Y₃Rh₇Pt₂ (No. 166) by r²SCAN → states at Fermi level with spin-orbit coupling 0.69 per eV per atom, cohesive energy with spin-orbit coupling 5.64 eV/atom
Rh₅SnAs (No. 123), 119Sn Mössbauer effect by r²SCAN → isomer shift against CaSnO3 or SnO2 (Sn) 1.26 mm/s, quadrupole splitting (Sn) 0.27 mm/s, field gradient Vzz (Sn) -3.28 ×10²¹ V/m², field gradient's asymmetry (Sn) 0.00
LiMnO(AsO₄) (No. 2) by r²SCAN+U → magnetic moment 0.00 μB per atom
Co7Ir (Fm-3m) by r²SCAN → field gradient Vzz (Ir) 0.00 ×10²¹ V/m²
Ba₂ZrSe₄ (No. 139) by r²SCAN+rVV10 → shear modulus 26.0 GPa, Young's modulus 67.0 GPa, Poisson ratio 0.29, density 5.18 g/cm³, hydrostatic bulk modulus 53.2 GPa, universal anisotropy index 0.74
C₈H₅BrO₄ (No. 2) by r²SCAN+rVV10 → electron effective mass 4.00 electron masses
Co2Rh3 (Immm) by r²SCAN with spin–orbit coupling → orbital moments (spins along c, Co) 0.091 μB, orbital moments (spins along b, Co) 0.083 μB
La2Pd4GeSb3 (P-4m2), 121Sb Mössbauer spectrum by r²SCAN → mean isomer shift against InSb 1.44 mm/s
ordered TiPtIn₀.₅Al₀.₅ (No. 187) by r²SCAN → states at the Fermi level 0.54 per eV per atom
MnGaSn₂S₅ (No. 36) by r²SCAN+rVV10 → bulk modulus 27 GPa
SrLuCuTe₃ (No. 63) by r²SCAN+rVV10 shifted to the HSE06 gap → refractive index at long wavelengths 2.86, electronic permittivity 8.20, refractive index at 589 nm 3.25, birefringence at long wavelengths 0.073, birefringence at 589 nm 0.030, onset of direct absorption at 1 per μm 1.99 eV
Cs₃Ba₄(CO₃)₃F₅ (No. 186) by r²SCAN → mean Bader basin volume (Cs) 35.8 Å³, mean Bader basin volume (Ba) 23.4 Å³, mean Bader basin volume (C) 3.2 Å³, mean Bader basin volume (O) 15.8 Å³, mean Bader basin volume (F) 17.1 Å³
C₁₁H₁₅N₅S (No. 2) by r²SCAN with spin–orbit coupling → valence spin splitting 0.00 meV, valence spin splitting coefficient α 0.00 eV Å, conduction spin splitting 0.00 meV, conduction spin splitting coefficient α 0.00 eV Å
AgBSe₂ (No. 4) by r²SCAN → electron density of states mass 1.4 m_e, effective density of conduction states at 300 K 4.1e+19 per cm³, distance to the next conduction band 1.65 eV, hole mass 0.63 m_e, hole density of states mass 1.0 m_e, effective density of valence states at 300 K 2.5e+19 per cm³
BaRhGe₃ (No. 107) by r²SCAN → resistivity times mean free path along worst axis 22.8 ×10⁻¹⁶ Ω m²
C₁₅H₁₅I₂NO₄S₂ (No. 2) by r²SCAN+rVV10 → formation energy -0.11 eV per atom